Simulation summary

## hydroxylated α-cristobalite SiO2(101) with 4.9 single silanols per nm², reaction O-Si(OEt)3* + O3 → O-Si(OEt)2(OCHMe-OOOH)* (oxidant's insertion; following O-H* + Si(OEt)4 → O-Si(OEt)3* + EtOH; the grafted Si is bonded to one O of the surface), 1.63 nm² supercell
transition-state theory on HSE06-D3(BJ)//r2SCAN+rVV10 results
remark: not checked against measurements; one determinant describes ozone poorly
log10 of the rate of crossing the barrier in s⁻¹ (from the gas at 1 Torr, per free site, 100 °C): -2.1
log10 of the rate of crossing the barrier in s⁻¹ (from the gas at 1 Torr, per free site, 200 °C): -1.1
log10 of the rate of crossing the barrier in s⁻¹ (from the gas at 1 Torr, per free site, 300 °C): -0.5
log10 of the rate of crossing the barrier in s⁻¹ (from the gas at 1 Torr, per free site, 400 °C): 0.0
log10 of the rate constant of crossing the barrier in s⁻¹ (from the adsorbed state, 100 °C): 4.9
log10 of the rate constant of crossing the barrier in s⁻¹ (from the adsorbed state, 200 °C): 6.3

## hydrogen-terminated germanium (111) with one Ge-H bond per top-layer atom, etch step (*Ge)GeHF2 + HCl(g) → *GeH + GeHClF2(g) (HCl breaking the last Ge-Ge back bond), cell area 1.25 nm²
transition-state theory on r2SCAN+rVV10 results
remark: this method missed its lab check on barriers
log10 of the rate of crossing the barrier in s⁻¹ (from the gas at 1 Torr, per free site, 25 °C): -17.7
log10 of the rate of crossing the barrier in s⁻¹ (from the gas at 1 Torr, per free site, 250 °C): -8.8
log10 of the rate of crossing the barrier in s⁻¹ (from the gas at 1 Torr, per free site, 600 °C): -3.9
log10 of the rate constant of crossing the barrier in s⁻¹ (from the adsorbed state, 25 °C): -12.6
log10 of the rate constant of crossing the barrier in s⁻¹ (from the adsorbed state, 250 °C): -2.0
log10 of the rate constant of crossing the barrier in s⁻¹ (from the adsorbed state, 600 °C): 3.6